DFT results

Within HSE06, the complex formed by the F interstitial and Au on a lattice site (F_i–Au_Si) in diamond cubic Si (charge -1, spin 1/2, about Cs symmetry, nucleus: Si with 3 Si at 2.31 to 2.33 Å and 1 Au at 2.34 Å, 4.03 Å from the atom with the most spin, mean of 2 alike) (remark: sensitive to the k-mesh) is found to have a net unpaired spin inside the atomic Voronoi polyhedron of 0.063 electrons, a s-projected spin magnetization within the atom's PAW sphere of 0.001 electrons, a p-orbital spin population in the atom's PAW sphere of 0.018 electrons and a Nd↑ − Nd↓ in the atom's PAW sphere of 0.004 electrons.